First-principles data

Calculations on Sr2GaSn3 (Pmm2) with r2SCAN yield a shortest Ga–Sn distance of 2.64 angstrom, a nearest-neighbour spacing d(Sn–Sn) of 2.85 angstrom and a shortest Sr–Sn distance of 3.50 angstrom.
Calculations on Ac3Os2O10 (C2/m) with r2SCAN yield a shortest Os–O distance of 1.91 angstrom and a shortest Ac–O distance of 2.47 angstrom.